Computed values

1. diamond-cubic germanium [#227], oxygen–hydrogen defect pair (O_i–H_i), at the measured lattice, charge +1, atom: O with 1 H at 0.98 Å and 2 Ge at 1.91 Å, part of the defect: r²SCAN ΔSCF (remark: such values missed their lab check; one k-point can split like atoms by about 0.3 eV) O 1s binding energy minus that of interstitial oxygen in charge state 0 2.86 eV, O 1s initial-state CLS vs. O_i (q = 0) 2.33 eV, core-hole screening contribution to the O 1s binding-energy shift with respect to the oxygen interstitial with charge 0 0.53 eV
2. single gas-phase pair of neutral Rb and Au atoms, lowest electronic state found, head-on collision, by centre-of-mass energy: scalar-relativistic Hartree-Fock (remark: not checked against measurements) internuclear separation at closest approach for E = 1000 eV 0.714 angstrom, internuclear separation at closest approach for E = 3000 eV 0.521 angstrom